Computed values

| crystal | symmetry | method | remark | E_f [eV atom⁻¹] | observed |
|---|---|---|---|---|---|
| SrCaPb2TeSe2S | Pm | PET-OMat-S (machine-learned potential) | - | -1.22 | - |
| YScCu | I4mm, tetragonal | SevenNet-l3i5 (machine-learned potential) | - | -0.15 | - |
| Ba6ZrTe3Se5 | Fmm2 | HSE06 | doubtful: it includes the strain energy of another functional's geometry | -2.00 | - |
| VHfS4 | P-6m2 | HSE06+D3(BJ) | - | -1.30 | - |
| PbBi₂S₄ | R-3m, rhombohedral | LDA | - | -0.49 | - |
| selenium(IV) oxide (SeO₂) | Aea2, orthorhombic | HSE06+D3(BJ) | - | -0.46 | SeO2 (P42/mbc): formation enthalpy = -225.4 kJ/mol, or -0.7787 eV/atom (298 K) |
| CsLuSe₂ | P6₃/mmc, hexagonal | LDA | doubtful: it includes the strain energy of another functional's geometry | -1.70 | - |
| HfGeO4 | C2/m | r2SCAN+D3(BJ)-ATM | doubtful: it includes the strain energy of another functional's geometry | -2.72 | - |